{"compound": "SnGeSeTe", "space_group": "R3m", "system": "(11-20)-oriented surface, t_film = 4.2 Å", "method": "DFT-PBE", "average nearest-neighbour interatomic distance [Å]": 2.700, "slab thickness between the outermost nuclei [Å]": 2.022, "minimum interatomic distance [Å]": 2.600}
{"compound": "YSc2N3", "system": "(110) film, about 9 Å thick ({100} on the underlying cubic axes)", "method": "DFT-PBEsol", "work function [eV]": 3.26}
{"compound": "B2 KCl", "space_group": "Pm-3m", "system": "Se substituting for Cl, 1 in 16", "experiment": "undoped KCl (NaCl structure, Fm-3m): band gap 8.5 eV (approximate value)", "method": "DFT-HSE06", "remark": "doubtful: the cells may be in different spin or electronic states, so their differences needn't come from the stated change", "calculated largest energy gap near the Fermi level [eV]": 3.735, "calculated HOMO-LUMO gap [eV]": 1.159}
{"compound": "Be3Te2S", "space_group": "Cc", "system": "boron substitutional on beryllium (site 3 of 3), site fraction 1/18", "method": "DFT-r2SCAN", "calculated largest energy gap near the Fermi level [eV]": 2.204, "calculated HOMO-LUMO gap [eV]": 0.000}